amorphous InGaZnO4 (cooled at 3 K/ps), O atom (bonded to 2 In and 1 Ga; 3.70 Å from the defect) at an O vacancy holding two H (charge +2; as one H on metal and a hydroxyl; the missing O was bonded to 3 Ga; nearest metals Ga at 1.6 Å, Ga at 2.1 Å, Ga at 2.7 Å, Ga at 2.9 Å and In at 3.4 Å) / LAK on r2SCAN geometries (remark: such values missed their lab check; a learned potential made the glass; includes a lasting rearrangement of the glass) / oxygen-17 quadrupolar coupling C_Q 4.04 MHz
amorphous In-Ga-Zn oxide (In:Ga:Zn = 2:1:1), O atom (of a hydroxyl; neighbours Zn at 1.94 Å (which has 4 O), Zn at 2.10 Å (5 O), In at 2.21 Å (5 O); H at 1.060 Å; 1.06 Å from the defect) at interstitial H (charge -1; as a hydroxyl; nearest metals Zn at 2.1 Å, Zn at 2.3 Å, Ga at 2.3 Å, In at 2.7 Å and In at 3.0 Å) / r2SCAN meta-GGA (remark: such values missed their lab check; a learned potential made the glass; it may ionize in a larger cell; metals trap two of the electrons, and in HSE06 such forms are almost never as stable as charge +1) / oxygen-17 quadrupolar coupling C_Q 2.08 MHz / quadrupolar asymmetry 0.53
amorphous indium gallium zinc oxide with an atomic ratio of In:Ga:Zn = 4:1:1, O atom (bonded to 3 In at 2.05 to 2.22 Å), defect-free quenched configuration #2 / r2SCAN with semicore states (remark: such values missed their lab check; a learned potential made the glass) / oxygen-17 quadrupolar coupling C_Q 5.63 MHz
amorphous indium-zinc oxide (2:1 In:Zn), O atom (neighbours Zn at 2.01 Å (which has 4 O), In at 2.11 Å (5 O), In at 2.20 Å (5 O), In at 2.32 Å (4 O); 3.29 Å from the defect) at an O vacancy (charge 0; the missing O was bonded to 3 In; nearest metals In at 1.4 Å, In at 2.1 Å, In at 2.4 Å, In at 3.3 Å and In at 3.3 Å) / LAK on r2SCAN geometries (remark: such values missed their lab check; a learned potential made the glass; the sign means little, as η is near 1) / oxygen-17 quadrupolar coupling C_Q 1.39 MHz / quadrupolar asymmetry 0.92
amorphous indium gallium zinc oxide with an atomic ratio of In:Ga:Zn = 3:1:2, O atom (bonded to 3 In and 1 Zn; to 2 In and 1 Zn without the defect; 3.06 Å from the defect) at an O vacancy holding one H (charge +1; as H on metal; the missing O was bonded to 3 In and 1 Ga; nearest metals In at 2.0 Å, In at 2.2 Å, In at 2.3 Å, Ga at 2.8 Å and Zn at 3.2 Å) / r2SCAN meta-GGA (remark: such values missed their lab check; a learned potential made the glass; the sign means little, as η is near 1) / oxygen-17 quadrupolar coupling C_Q 2.89 MHz / quadrupolar asymmetry 0.94
amorphous indium gallium zinc oxide with an atomic ratio of In:Ga:Zn = 1:1:4, O atom (bonded to 2 Ga and 2 Zn; to 2 Ga and 1 Zn without the defect; 3.03 Å from the defect) at interstitial H (charge -1; as H on metal; nearest metals Zn at 1.6 Å, Zn at 1.9 Å, Zn at 2.6 Å, Zn at 2.8 Å and Zn at 2.9 Å) / r2SCAN meta-GGA (remark: such values missed their lab check; a learned potential made the glass; usually not the lowest form at this charge; includes a lasting rearrangement of the glass) / oxygen-17 quadrupolar coupling C_Q 5.60 MHz / quadrupolar asymmetry 0.37
amorphous gallium-zinc oxide (2:1 Ga:Zn), O atom (bonded to 2 Ga at 1.82 to 1.83 Å), defect-free quenched configuration #2 / LAK on r2SCAN geometries (remark: such values missed their lab check; a learned potential made the glass) / oxygen-17 quadrupolar coupling C_Q 5.25 MHz
amorphous indium gallium zinc oxide with an atomic ratio of In:Ga:Zn = 2:2:1, O atom (bonded to 2 In and 1 Ga at 1.83 to 2.17 Å), defect-free quenched configuration #6 / r2SCAN meta-GGA (remark: such values missed their lab check; a learned potential made the glass) / oxygen-17 quadrupolar coupling C_Q 5.07 MHz / quadrupolar asymmetry 0.66
amorphous In-Ga-Zn oxide (In:Ga:Zn = 10:1:1), O atom (of a hydroxyl; neighbours Zn at 1.98 Å (which has 5 O), Zn at 2.11 Å (4 O), In at 2.28 Å (5 O); H at 0.994 Å; 0.99 Å from the defect) at an O vacancy holding two H (charge +2; as one H on metal and a hydroxyl; the missing O was bonded to 2 In, 1 Ga and 1 Zn; nearest metals In at 2.1 Å, Zn at 2.2 Å, In at 2.2 Å, Ga at 2.4 Å and Ga at 3.7 Å) / r2SCAN meta-GGA (remark: such values missed their lab check; a learned potential made the glass) / oxygen-17 quadrupolar coupling C_Q -5.02 MHz / quadrupolar asymmetry 0.76
non-crystalline In2O3, O atom (bonded to 4 In at 2.13 to 2.22 Å), defect-free quenched configuration #2 / r2SCAN with semicore states (remark: such values missed their lab check; a learned potential made the glass) / oxygen-17 quadrupolar coupling C_Q 1.21 MHz
amorphous indium gallium zinc oxide with an atomic ratio of In:Ga:Zn = 5:1:6, O atom (bonded to 1 In and 3 Zn; 2.67 Å from the defect) at interstitial H (charge +1; as a hydroxyl; nearest metals Zn at 2.5 Å, In at 2.5 Å, Ga at 2.6 Å, Zn at 2.7 Å and Zn at 3.0 Å) / r2SCAN meta-GGA (remark: such values missed their lab check; a learned potential made the glass; includes a lasting rearrangement of the glass; the sign means little, as η is near 1) / oxygen-17 quadrupolar coupling C_Q 2.25 MHz / quadrupolar asymmetry 0.94
amorphous indium gallium zinc oxide with an atomic ratio of In:Ga:Zn = 5:1:3, O atom (bonded to 2 In and 2 Zn at 1.92 to 2.34 Å), defect-free quenched configuration #1 / HSE06 on r2SCAN geometries (remark: such values missed their lab check; a learned potential made the glass) / oxygen-17 quadrupolar coupling C_Q -3.47 MHz
amorphous indium gallium zinc oxide with an atomic ratio of In:Ga:Zn = 2:3:1, O atom (bonded to 2 Ga and 1 Zn; 2.74 Å from the defect) at an O vacancy (charge 0; the missing O was bonded to 1 In and 2 Ga; nearest metals In at 1.4 Å, Ga at 2.0 Å, Ga at 2.5 Å, Zn at 3.5 Å and Ga at 3.5 Å) / HSE06 on r2SCAN geometries (remark: such values missed their lab check; a learned potential made the glass) / oxygen-17 quadrupolar coupling C_Q 4.76 MHz